First-principles data

## Be2SnGeP4(100) (space group I-4), 5.3 Å film
DFT (r2SCAN) results
average nearest-neighbor distance ⟨dNN⟩: 2.184 Å
distance between the top and bottom atomic planes of the slab: 4.678 Å
shortest interatomic distance: 2.053 Å